Simulation summary

formula & method & remark & adatom binding energy relative to the free atom (negative = bound) [eV] \\
\hline
a single Cu adatom on Cu(100) under 3% of biaxial compression & PBEsol & the same calculation in r2SCAN+rVV10 missed its lab check on metal adatoms & -3.337 \\
a single Mo adatom on Mo(110) with Mn in a quarter of its top layer & PBEsol & the same calculation in r2SCAN+rVV10 missed its lab check on metal adatoms; the added element's arrangement is assumed & -6.204 \\
single W adatom on W(110) with 25% of the surface-layer atoms replaced by Pd & RPBE & the same calculation in r2SCAN+rVV10 missed its lab check on metal adatoms; the added element's arrangement is assumed & -6.302 \\
one Ni adatom on H-terminated Ru(0001) with H in every fcc hollow & rev-vdW-DF2 & the same calculation in r2SCAN+rVV10 missed its lab check on metal adatoms; the program warned about an electronic state & -3.534 \\